DFT results

2H-MoSe2 (space group P63/mmc) with Fe replacing 4.17% of the Mo atoms (6.7×10²⁰ cm⁻³), bulk layered material, dopants in the neutral charge state, periodically repeated, pristine-host r2SCAN+rVV10 cell, C2v (mm2) point symmetry at the dopant site, without SOC; r2SCAN on r2SCAN+rVV10 geometries (remark: not checked against measurements; another form is close in energy, and other methods may prefer it); computed mean energy of the minority-spin Fe d level in the gap (above the valence band edge) 0.960 eV; computed bottom of the minority-spin Fe d level in the gap (above the valence band edge) 0.63 eV; computed top of the minority-spin Fe d level in the gap (above the valence band edge) 1.10 eV; filling of the minority-spin Fe d level in the gap 0.0 %; share on Fe of the minority-spin Fe d level in the gap 44 %